Calculated properties

Formula & Symmetry & System & Functional & Result \\
\hline
NdTe$_{2}$Se & No. 63 & (010) face, terminated by 2 Te, with Nd beneath & r2SCAN+rVV10 & E$_{surf}$ 0.19 J/m² \\
rock-salt magnesium oxide & - & vacancy–H defect pair (V$_{\mathrm{O}}$–H$_{\mathrm{i}}$) & hybrid DFT (HSE06) & binding energy of the complex (positive = bound) for Fermi energy at the valence band edge -0.74 eV \\
Y$_{4}$RhAl & No. 216 & neutral Y vacancy, 24f site at (0.31, 0, 0), Y-rich conditions & DFT (r2SCAN) & ΔE$_{f}$ 1.82 eV \\
Th3Si2 & P4/mbm & (100) surface, ending in Th over Si & DFT (r2SCAN) & E$_{surf}$ 1.52 J/m² \\